Simulation summary

[r2SCAN+rVV10] hydroxylated anatase TiO2(001), with 4.7 terminal OH per nm², Ti atom (in C6H15O3Ti; bonded to 3 O, and to 2 O of the surface) of the adsorbed product of the step O-H* + Ti(OEt)4 → O-Ti(OEt)3* + EtOH, coverage 0.78 per nm² (remark: the real surface's full reconstruction is left out; the product may have lower forms): length of the shortest titanium–oxygen bond = 1.78 Å, largest bond length d(Ti–O) = 1.98 Å, shortest adsorbate–surface Ti–O distance = 1.84 Å, d_max(Ti–O_surf) = 2.11 Å, perpendicular height above the outermost heavy atom of the adsorbate-free substrate = 0.9 Å